DFT results

At the RPBE on r²SCAN geometries level, substitutional gallium on an ruthenium site in a-Ru₃₇Ta₃₇N₂₆ (site average) (remark: not checked against measurements; a learned potential made the glass; some hops end in hardly any well; only 1 site gave a value; sites were chosen for an easy hop of the host's atom) shows an activation barrier for a jump into an adjacent vacant Ru site of 0.71 eV.

At the ωB97M-V//r²SCAN+rVV10 level, the ligand transfer F* + SnCl4 → Cl* + SnFCl3, which hands Cl to a top Si atom (originally bonded to 3 O and 1 F) on α-cristobalite SiO2(101) with 4.9 F per nm² (1.63 nm² cell) (remark: not checked against measurements) shows an adsorption energy before reaction (negative if bound) of -0.40 eV, an energy of the separated products relative to the separated reactants of 0.86 eV, an energy of the adsorbed product state with respect to the separated reactants of 0.40 eV and a desorption energy of the gaseous reaction product of 0.46 eV.

According to PW6B95-D3(BJ)//ωB97X-D3(BJ), gaseous Mo(CH3N(CH3)NH)(N(CH3)2)3 has a triplet energy relative to the singlet state of 18.7 kJ mol⁻¹.

At the LAK ΔSCF on r²SCAN geometries level, a Ga atom (with a share of the trapped electrons; neighbours O at 1.83, 1.85 and 1.99 Å; nearest metal Ga at 2.42 Å; 1.27 Å from the defect) at an O vacancy (charge 0; the missing O was bonded to 2 Ga and 1 Zn; nearest metals Ga at 1.3 Å, Ga at 1.5 Å, Zn at 2.6 Å, Zn at 3.1 Å and Zn at 3.1 Å) in amorphous Ga-Zn oxide (Ga:Zn = 1:5) (remark: not checked against measurements; a learned potential made the glass) shows a Ga 2p core-level binding energy shift relative to the Ga average in the defect-free film of -0.53 eV.

At the HISS level, a Mo vacancy near the interface of amorphous SiO2 on monolayer MoS2 (3.1 Å into the monolayer MoS2 from interface 1, at a site bonded to 6 S) (remark: one site in one model; includes a wider rearrangement of the stack; the carrier is trapped on other atoms nearby; a broken-symmetry spin state; the same calculation in HSE06 missed its lab check) shows an effective U for charge state 0 of 0.95 eV and an effective U for charge state -1 of 0.47 eV.

According to r²SCAN+rVV10, a cluster of 4 Sn atoms on pristine, unpassivated wurtzite ZnO(10-10) (energetically preferred flat adsorption geometry) has a closest Sn···Sn contact within the cluster of 2.86 Å, a shortest distance to a surface O atom of 2.20 Å, a sum of the Bader charges of the cluster atoms of 1.17 e, a net spin magnetization of the cluster by Hirshfeld partitioning of 0.0 Bohr magnetons and an adhesion energy of the cluster to the support, without cluster relaxation energy (positive = attractive) of 5.66 eV.

At the rev-vdW-DF2 level, atomic P on the TiN(100) surface (1.4 P atoms/nm², most stable site) shows a h_P above the clean-surface top atomic plane of 1.58 Å, a nearest P–N separation of 1.75 Å and a partial charge on P from Bader analysis of -0.05 e.

At the HSE06 hybrid DFT level, the Au-In pair (Au(Si)–In(Si)) in silicon-I (charge 0, spin 1, about C3v symmetry, nucleus: In with 3 Si at 2.54 Å and 1 Au at 2.75 Å, part of the defect, 2.75 Å from the atom with the most spin) (remark: the ground state is unsure; the isotropic part lacks core polarization) shows a Fermi contact hyperfine parameter a of ¹¹⁵In of -59.8 MHz and a b(¹¹⁵In) (A∥ = a + 2b) of -4.18 MHz.

According to harmonic transition-state theory on optB88-vdW//rev-vdW-DF2, the step HCOOH* → COOH* + H* on p-cymene-precovered Ru(10-15) (0.6 p-cymene/nm²) (1.69 nm² cell, cymene: p-cymene) (remark: the same calculation in rev-vdW-DF2 missed its lab check on clean surfaces' barriers; an adsorbed state may be short-lived; the search may have missed a lower arrangement of the layer) has a log10(kf/s⁻¹) at 200 °C of 9.8, a log10(kf/s⁻¹) at 300 °C of 10.4 and a log10(kf/s⁻¹) at 400 °C of 10.9.

At the PBEsol ΔSCF on r²SCAN+rVV10 geometries level, a surface Hf atom (bonded to 6 O, and to O of the adsorbate; 1.8 Å below the adsorbate-free surface's top heavy atom) beside intact adsorbed SiMe3(OH) on hydroxylated monoclinic HfO2(-111), with 2.3 terminal OH and 2.3 bridging OH per nm² (coverage 0.76 per nm²) (remark: its lab check passed, but had no case like this; less sure for a transition metal in a compound) shows a ΔBE(Hf 4f7/2) vs. the substrate peak of 0.18 eV.

According to r²SCAN+rVV10, perovskite BaTiO3 with 1 In for Ti and 1 Ta for Ti in 8 formula units (lowest arrangement found, stress-free, space group Cm, pseudocubic axes a ≤ b ≤ c) (remark: not checked against measurements; the cell is polar, so this may be a frozen ferroelectric's response; includes local shifts around the defects) has a point-charge polarization with formal ionic charges of 19.6 μC/cm².

At the PBEsol on r²SCAN geometries level, Al migration by the vacancy mechanism in Al (Fm-3m) (self-diffusion) (remark: not checked against measurements) shows an activation energy for migration in three dimensions of 0.64 eV.

At the r2SCAN meta-GGA level, Hf segregated at the Σ3 (112)[1-10] symmetric tilt grain boundary in fcc Rh (Rh substitutional site, 3.6 Å off the boundary plane, 1 solute/0.71 nm²) (remark: this method missed its lab check) shows a segregation energy from substitutional solution in bulk rhodium (negative when the solute is bound) of 0.05 eV.

At the HISS level, substitutional C at the Si site near the interface between SiO₂ and the polar faces of 4H-SiC (1.4 Å into the 4H-SiC from its (000-1) carbon-face interface with SiO₂ (interface 2)) (remark: one site in one model; a metastable level in HSE06; the same calculation in HSE06 missed its lab check) shows a defect level (+1/0) above EV of 4H-SiC of 0.20 eV.

At the r2SCAN meta-GGA level, Pd migration by the vacancy mechanism in Nb (Im-3m) (path: the lowest for long-range travel, on Nb's site, paired with a vacancy of Nb) (remark: an unconfirmed saddle; the same calculation in PBEsol missed its lab check) shows a migration volume (positive if pressure raises the barrier) of 0.9 Å³, a strain derivative of the migration barrier for biaxial strain in the (110) plane (tensile positive), minimum over orientations of -81 meV/%, a maximum ∂Em/∂ε_biax over orientations, (110) plane, tensile strain positive of 72 meV/% and a strain coefficient of the migration energy under uniaxial tension along [100] of -3 meV/%.

At the DFT-LDA level, polar orthorhombic (Pca21) ZrO₂ with Ce on 6.25% of the cation sites ((001) film, +3% biaxial strain, Zr₃₀Ce₂O₆₄ SQS cell, homogeneous polarization switching via Pbcm with O crossing the cation planes) (remark: not checked against measurements) shows a ferroelectric switching barrier of 125.9 meV per formula unit, a ΔE(reversed − initial), same dopant site occupancy of -0.1 meV per formula unit and a half the switched polarization along c of 71.0 μC/cm².

According to detailed balance with unit sticking on optB88-vdW//rev-vdW-DF2, surface-bound AlF₂I on aluminum-terminated Ni₂Al₃(10-11) (remark: the same calculation in rev-vdW-DF2 missed its lab check on binding energies) has a lg(k_des/s⁻¹) at T = 200 °C of -11.9, a lg(k_des/s⁻¹) at T = 300 °C of -6.9 and a lg(k_des/s⁻¹) at T = 400 °C of -3.4.

At the PBEsol on HSE06 geometries level, the Ta-O pair (Ta(Zr)–Oᵢ) in m-zirconium dioxide (charge 0, spin 1/2, about C1 symmetry, nucleus: Zr with 7 O at 2.06 to 2.30 Å, 3.12 Å from the atom with the most spin) (remark: this charge is never the stable one; the sign means little, as η is near 1) shows a CQ(⁹¹Zr) of 21.9 MHz.

At the r²SCAN-D4//ωB97X-D3(BJ) level, the gas-phase dissociative ionization e⁻ + CoCp(CO)(CNMe) → CoCp(CO)⁺ + CNMe + 2 e⁻ (CNMe: methyl isocyanide) (remark: not checked against measurements; the double hybrid and the other functionals disagree; a ground state's spin is unsure) shows a thermodynamic threshold (T = 0 K) of 9.46 eV.

According to r²SCAN molecular dynamics, one impact of a neutral 25 eV Ar atom on rearranged form of amorphous Al2O3 with F (incident along the normal, on a line that passes 1.32 Å from F 0.7 Å above the top and 1.45 Å from Al 0.5 Å below the top, slab at 0 K) (remark: one trajectory, not a mean; a learned potential made the glass) has a largest depth attained by Ar along the inward normal from the uppermost host atom (negative above it) of 0.44 Å, a r_min(projectile–Al) over the trajectory of 2.13 Å, a r_min(projectile–F) over the trajectory of 1.79 Å, a r_min(projectile–O) over the trajectory of 1.81 Å, a highest single-atom aluminum recoil energy in the target of 1.17 eV and a highest single-atom oxygen recoil energy in the target of 5.43 eV.

At the DD-r²SCAN level, a P substitutional on O in β-gallium(III) oxide (C2/m, #12) (O sublattice position coordinated by 4 Ga atoms, mean separation 2.01 Å, total spin magnetization 0 μB (charge state +5), 1 μB (charge state +4)) (remark: it has rearranged away from the named sites; the same atoms are lower as another defect; one charge is never the lowest (negative U); an unsure charge correction; the host also self-traps holes; such values missed their lab check) shows a free-to-bound emission linewidth at 0 K (hole capture in charge state +4) of 0.55 eV.

At the r²SCAN+rVV10 level, RuCp2 adsorbed on diamond(111), with one H on each top C atom (molecularly adsorbed at 1.14 per nm²) (remark: not checked against measurements) shows an Ead (negative values indicate attraction to the surface) of -0.48 eV.

According to r²SCAN with HSE06 band edges, an I substitutional on S in Zn₄SeS₃ (P-43m, #215) (alloy with ordered site occupancies) (remark: this method missed its lab check) has a max. stable charge state q of 1 e and a lowest thermodynamically stable charge state of 0.00 e.

According to DFT (PBEsol), Sn-substituted ZrO₂ (monoclinic, P21/c) with a Sn cation fraction of 6.25% (epitaxial constraint: polar phase (111), biaxial strain 0%, orientation of lowest energy for this phase, 1 SQS, Zr₃₀Sn₂O₆₄) (remark: not checked against measurements; the monoclinic phase is strongly distorted) has a calculated bandgap energy (counting any defect levels) of 3.82 eV.